| Formula | Case | Method | Remark | Isotropic HFCC of ⁸⁹Y [MHz] | ⁸⁹Y dipolar hyperfine coupling constant T (A∥ = A_iso + 2T) [MHz] |
|---|---|---|---|---|---|
| cubic yttria | germanium–hydrogen complex (Ge_{Y}–Hᵢ), charge -1, spin 1/2, on the Y site with 6 O at a mean 2.28 Å, about C1 symmetry, nucleus: Y with 6 O at 2.13 to 2.37 Å, 3.42 Å from the atom with the most spin | r2SCAN on HSE06 geometries | this charge is never the stable one; the isotropic part lacks core polarization | -2.99 | -1.27 |